Compound & Case & Method & Distance from the Nb atom to its nearest neighbour, As (charge +2) [Å] & Displacement of the Nb atom from the lattice site (charge +2) [Å] & Distance from the Nb atom to its nearest neighbour, As (charge +1) [Å] & Displacement of the Nb atom from the lattice site (charge +1) [Å] & Distance from the Nb atom to its nearest neighbour, As (charge 0) [Å] & Displacement of the Nb atom from the lattice site (charge 0) [Å] \\
\hline
CuAu-I AlAs$_2$Ga & niobium substituting for gallium, atomically ordered alloy & DD-RSH-CAM & 2.48 & 0.05 & 2.51 & 0.03 & 2.52 & 0.02 \\